compound; space group; functional; largest shear thickness coupling k2 [%]; largest clamped film e31f [C/m²]; largest harvesting figure [GPa]
Ag₆Se₈TaV; P4̄m2; r²SCAN+rVV10 and r²SCAN; 2.5; 0.14; 0.37
As₄CdGe₂Mg; I4̄; r²SCAN+rVV10 and r²SCAN; 0.2; 0.11; 0.1
Al₃B₄O₁₂Sn; R32; r²SCAN and HSE06; 0.0; 0.14; 0.16
clinohedrite (CaZnSiO₄·H₂O); -; r2SCAN meta-GGA; 1.8; 0.27; 1.1
Cd₃MgS₄; P4̄3m; r²SCAN+rVV10 and r²SCAN; 5.9; 0.38; 2.0
Ca₄O₁₉Ru₆; I23; r²SCAN and HSE06; 6.1; 0.95; 4.1
Ga₂MgO₆Ti; R3; r2SCAN meta-GGA; 5.6; 1.43; 13.7
MgSe₂Zn; I4̄2d; r²SCAN+rVV10 and r²SCAN; 1.2; 0.17; 0.4
CaAl₁₂O₁₉ (CA6); P6₃mc; r2SCAN meta-GGA; 1.4; 0.59; 2.5
SrLaPSe; R3m; r²SCAN+rVV10 and r²SCAN; 0.6; 0.22; 0.32
BaCu₂GeS₄; P3₁21; r2SCAN meta-GGA; 0.2; 0.11; 0.14
GaS (gallium monosulfide); R3m; r²SCAN+rVV10 and r²SCAN; 0.6; 0.18; 0.4